- CdGeAs2 (R3m), at 12 GPa: PBE+D3(BJ) density of states within about 0.2 eV of the Fermi level 0.271 states/eV per atom, mean Fermi velocity 4.712 10⁵ m/s
- γ-N3Nb4, -0.75% biaxial strain in the (110) plane: PW91 density of states within about 0.2 eV of the Fermi level 0.407 states/eV per atom
- Pt3PdGeSi3 (Pm): PBEsol density of states within about 0.2 eV of the Fermi level 0.235 states/eV per atom
- AgGaO2 (P3m1): LDA (remark: doubtful) density of states within about 0.2 eV of the Fermi level 0.161 states/eV per atom
- rhombohedral Cu3FeZr2 (R-3m), on the lattice of Zr2FePt3: PBEsol density of states within about 0.2 eV of the Fermi level 1.231 states/eV per atom, spin polarisation near the Fermi level -23.25 %, largest spin moment on one atom 2.196 μB
- rhombohedral Ag2BaPb (R-3m): LDA density of states within about 0.2 eV of the Fermi level 0.315 states/eV per atom, mean Fermi velocity 6.670 10⁵ m/s
- L12 YPt3 (Pm-3m): LDA density of states within about 0.2 eV of the Fermi level 0.663 states/eV per atom, mean Fermi velocity 4.160 10⁵ m/s
- hexagonal As2BiCl2Ta (P-6m2): PBE+D3(BJ) density of states within about 0.2 eV of the Fermi level 0.513 states/eV per atom
- cubic AgSn2 (Fm-3m): r2SCAN (remark: doubtful) density of states within about 0.2 eV of the Fermi level 0.499 states/eV per atom, mean Fermi velocity 10.78 10⁵ m/s
- rhombohedral MnZn3 (R-3m): PBEsol (remark: not the ground state) density of states within about 0.2 eV of the Fermi level 0.656 states/eV per atom, mean Fermi velocity 4.104 10⁵ m/s, spin polarisation near the Fermi level -17.81 %, largest spin moment on one atom 2.757 μB; vs experiment: MnZn3 (α): ordered moment 2.5 μB (for Mn, neutron diffraction)
- PbSrRu2O6 (Imm2): PBE density of states within about 0.2 eV of the Fermi level 0.469 states/eV per atom, spin polarisation near the Fermi level -36.33 %, largest spin moment on one atom 1.292 μB
- cubic BePd (Pm-3m), on the lattice of BeCo: PBEsol density of states within about 0.2 eV of the Fermi level 0.261 states/eV per atom, mean Fermi velocity 6.852 10⁵ m/s, Drude plasma energy (mean over directions) 7.770 eV, resistivity times mean free path, ρλ (mean over directions) 8.741 10⁻¹⁶ Ω m²
- Sn4C3Ge (P3m1), +1% uniaxial strain along [1-100]: rev-vdW-DF2 density of states within about 0.2 eV of the Fermi level 0.227 states/eV per atom, energy relative to the unstrained cell 0.385 meV/atom, uniaxial stress, positive in tension 0.723 GPa
- WMoGeSi3 (P4mm), -2% biaxial strain in the (001) plane: LDA density of states within about 0.2 eV of the Fermi level 0.141 states/eV per atom, energy relative to the unstrained cell 17.84 meV/atom, mean in-plane stress, positive in tension -10.73 GPa
- monoclinic CuNiRh2 (Cm): AM05 density of states within about 0.2 eV of the Fermi level 1.465 states/eV per atom, mean Fermi velocity 2.047 10⁵ m/s
- AlB2-type ZrB2 (P6/mmm), -3.6% biaxial strain in the (0001) plane, other dimensions held: rSCAN density of states within about 0.2 eV of the Fermi level 0.089 states/eV per atom, energy relative to the unstrained cell 57.05 meV/atom, mean in-plane stress, positive in tension -26.61 GPa
- orthorhombic ordered W0.5Mo0.5N (Pnnm), +1.6% biaxial strain in the (001) plane, other dimensions held: PBE density of states within about 0.2 eV of the Fermi level 0.474 states/eV per atom, mean in-plane stress, positive in tension 13.32 GPa
- anti-NiAs-type niobium mononitride: LDA (VWN) density of states within about 0.2 eV of the Fermi level 0.202 states/eV per atom, mean Fermi velocity 4.743 10⁵ m/s
- AuSn8Sb (C222): r2SCAN+rVV10 (remark: doubtful) density of states within about 0.2 eV of the Fermi level 0.513 states/eV per atom
- trigonal N2TaW (P3m1), +3% biaxial strain in the (11-20) plane: PBE density of states within about 0.2 eV of the Fermi level 0.708 states/eV per atom, mean Fermi velocity 2.677 10⁵ m/s, energy relative to the unstrained cell 23.35 meV/atom, mean in-plane stress, positive in tension 10.81 GPa
- monoclinic CSi7 (Pm): GFN1-xTB (tight binding) density of states within about 0.2 eV of the Fermi level 0.041 states/eV per atom
- PtNi3Ga4 (Cmmm): PBEsol density of states within about 0.2 eV of the Fermi level 0.443 states/eV per atom
- orthorhombic NbRe (Cmmm): BLYP density of states within about 0.2 eV of the Fermi level 0.636 states/eV per atom, mean Fermi velocity 6.732 10⁵ m/s
- delta2-molybdenum mononitride: PBEsol density of states within about 0.2 eV of the Fermi level 0.455 states/eV per atom, mean Fermi velocity 7.092 10⁵ m/s